a-InGaZnO4 obtained at a quenching rate of 270 K ps⁻¹, Ga atom (bonded to 4 O; to 5 O without the defect; 2.31 Å from the defect) at an O vacancy holding one H (charge -1; as H on metal; the missing O was bonded to 1 In, 1 Ga and 1 Zn; nearest metals Zn at 1.6 Å, In at 2.0 Å, Ga at 2.5 Å, Zn at 3.1 Å and Zn at 3.5 Å) by LAK on r²SCAN geometries (remark: such values missed their lab check; a learned potential made the glass; it may ionize in a larger cell; metals trap two of the electrons, and in HSE06 such forms are almost never as stable as charge +1; includes a lasting rearrangement of the glass) => ⁷¹Ga quadrupolar coupling constant C_Q 25.9 MHz